Computed values

Task: estimate the HSE06 on r2SCAN+rVV10 geometries result for antipolar orthorhombic (Pbca) HfO2 (clamped to the polar phase's (001) plane at -3% biaxial strain, in its own lowest orientation) (remark: not checked against measurements).
Answer: calculated electronic band gap 6.08 eV

Task: estimate the HSE06 on r2SCAN+rVV10 geometries result for LaAlO3 (perovskite) (epitaxial (110) film, 0% in-plane biaxial strain, R-3c symmetry) (remark: not checked against measurements; its symmetry isn't settled).
Answer: calculated electronic band gap 5.30 eV

Task: estimate the HSE06 on r2SCAN+rVV10 geometries result for (Zn, Hf) co-doped layered hexagonal AlN with 16.7% Zn and 16.7% Hf on the cation sites, layers held flat (fully relaxed Al32Zn8Hf8N48 supercell, one special quasi-random structure) (remark: this method missed its lab check).
Answer: calculated electronic band gap (counting any defect levels) 1.95 eV

Q: What does HSE06 on r2SCAN+rVV10 geometries give for polar orthorhombic (Pca21) HfO2 with Ti on 6.25% of the cation sites ((111) film at -1% biaxial strain, one quasi-random Hf30Ti2O64 cell, lowest unconstrained path found for polarization reversal in 32 formula units)?
A: The calculated electronic band gap (at the transition state) is 4.69 eV.